{"compound": "Ga₃InMg₂O₈", "space_group": "R3̄m", "method": "DFT-HSE06", "computed energy gap [eV]": 4.45}
{"compound": "InNaCs₂I₄", "space_group": "P2/m", "system": "+3% biaxial strain in the (001) plane, other dimensions held", "method": "DFT-r2SCAN", "average nearest-neighbour interatomic distance [angstrom]": 3.582, "shortest In–neighbor distance in the first coordination shell [angstrom]": 3.582, "largest In–ligand distance in the first coordination shell [angstrom]": 3.590}
{"compound": "SnVTi₂", "space_group": "P4/mmm", "method": "PET-OMat-S (machine-learned potential)", "lowest optical phonon frequency at Γ (imaginary shown as negative) [cm^-1]": 153.7}
{"compound": "Ba3Au2Zn2As4", "space_group": "P-3m1", "method": "DFT-r2SCAN", "cell length a [angstrom]": 4.478, "lattice parameter c [angstrom]": 16.65, "crystallographic density D_x [g/cm3]": 7.098, "average nearest-neighbour interatomic distance [angstrom]": 2.784}